Simulation summary

We ran r2SCAN+rVV10 on Ca$_2$K$_3$NpSe$_6$ (space group C2/m, monoclinic) and found that its m$_e$*[100] is 1.4 mₑ and its m$_e$*[010] is 17 mₑ. When Ba$_4$Cu$_6$La$_2$O$_{13}$ (space group Fmmm, orthorhombic) is calculated with DFT (r2SCAN), the m$_e$*[100] is 0.57 mₑ, the m$_e$*[010] is 0.71 mₑ and the electron effective mass m$_e$* along the c direction is 6.8 mₑ. When Al$_2$Ca$_6$Mg$_5$O$_{36}$Si$_{11}$ (space group P1, triclinic) is calculated with DFT (r2SCAN), the electron effective mass along an axis tilted 18 degrees from [111] is 0.43 mₑ, the electron effective mass along an axis tilted 3 degrees from [1$\bar{1}$0] is 0.48 mₑ and the electron effective mass along an axis tilted 10 degrees from [11$\bar{1}$] is 0.50 mₑ. We ran DFT (r2SCAN) on CuMnScSe3 (space group P21/m) and found that its m$_e$*[010] is 0.40 mₑ, its electron effective mass at 2° from the a axis is 0.46 mₑ and its electron mass 2° off the ab-plane normal is 2.5 mₑ. We ran DFT (r2SCAN) on As$_2$CaSi (space group I$\bar{4}$2d, tetragonal) and found that its effective mass of conduction electrons within the a–b plane is 0.53 mₑ and its electron effective mass m$_e$* along the c direction is 0.52 mₑ. When Ce$_2$Rb$_2$Se$_6$U (space group C2/m, monoclinic) is calculated with r2SCAN+rVV10, the m$_e$*[010] is 8.0 mₑ. When Ba2AgUS5 (space group Cmc21) is calculated with r2SCAN+rVV10, the m$_e$*[100] is 7.3 mₑ and the electron effective mass m$_e$* along the c direction is 11 mₑ. We ran r2SCAN+rVV10 on Rb2Na2PaSe4 (space group C2/m) and found that its m$_e$*[010] is 2.6 mₑ. We ran DFT (r2SCAN) on Cs$_3$F$_5$ (space group Fdd2, orthorhombic) and found that its m$_e$*[010] is 36 mₑ, its m$_e$*[100] is 46 mₑ and its electron effective mass m$_e$* along the c direction is 49 mₑ. We ran DFT (r2SCAN) on Ca$_2$MgO$_7$Si$_2$ (space group P2$_1$/c, monoclinic) and found that its electron effective mass at 15° from the a axis is 0.45 mₑ, its m$_e$*[010] is 0.47 mₑ and its electron mass 15° off the ab-plane normal is 0.52 mₑ. When C$_{13}$H$_{10}$N$_4$ (space group Cc, monoclinic) is calculated with r2SCAN+rVV10, the electron effective mass along an axis tilted 16 degrees from [101] is 0.87 mₑ and the electron effective mass along an axis tilted 4 degrees from [10$\bar{1}$] is 3.5 mₑ. We ran DFT (r2SCAN) on GaO$_{12}$Rb$_2$Si$_4$Y (space group C2/c, monoclinic) and found that its electron m* at 13° relative to the c axis is 0.51 mₑ, its m$_e$*[010] is 0.56 mₑ and its effective mass of conduction electrons along a direction inclined 13° to the reciprocal lattice vector a* is 0.59 mₑ.